[binary-encounter-Bethe (BEB) theory on G0W0 levels//ωB97X-D3(BJ)] gaseous BBrI, name: bromoiodoboron (remark: this method missed its lab check): maximum total ionisation cross section by electron impact = 11.6 Å²
[binary-encounter-Bethe (BEB) theory on G0W0 levels//ωB97X-D3(BJ)] gaseous Ta(NtBu)(NEtMe)2, name: (tert-butylimido)bis(ethylmethylamido)tantalum (remark: not checked against measurements): maximum total ionisation cross section by electron impact = 44.1 Å², E(σ_max) for electron-impact ionization = 70 eV
[binary-encounter-Bethe (BEB) theory on G0W0 levels//ωB97X-D3(BJ)] gaseous TaClBr, name: bromochlorotantalum (remark: not checked against measurements; a ground state's spin is unsure): maximum total ionisation cross section by electron impact = 13.4 Å², E(σ_max) for electron-impact ionization = 62 eV
[binary-encounter-Bethe (BEB) theory on G0W0 levels//ωB97X-D3(BJ)] gaseous InH(OH2), name: aquahydridoindium (remark: this method missed its lab check): maximum total ionisation cross section by electron impact = 8.02 Å²
[binary-encounter-Bethe (BEB) theory on G0W0 levels//ωB97X-D3(BJ)] gaseous LaCl3(NHMe2), name: trichloro(dimethylamine)lanthanum (remark: not checked against measurements): maximum total ionisation cross section by electron impact = 24.4 Å², E(σ_max) for electron-impact ionization = 69 eV
[binary-encounter-Bethe (BEB) theory on Hartree-Fock orbitals with an ωB97M-V threshold] gaseous SiMe2(OH)2, name: dihydroxydimethylsilane (remark: this method missed its lab check): maximum total ionisation cross section by electron impact = 11.8 Å²
[binary-encounter-Bethe (BEB) theory on Hartree-Fock orbitals with an ωB97M-V threshold] gaseous Si(O)H(OH), name: hydrido(hydroxo)oxosilicon (remark: this method missed its lab check): maximum total ionisation cross section by electron impact = 6.35 Å²
[binary-encounter-Bethe (BEB) theory on G0W0 levels//ωB97X-D3(BJ)] gaseous TiF4(NHMe2), name: (dimethylamine)tetrafluorotitanium (remark: not checked against measurements): maximum total ionisation cross section by electron impact = 15.9 Å², E(σ_max) for electron-impact ionization = 99 eV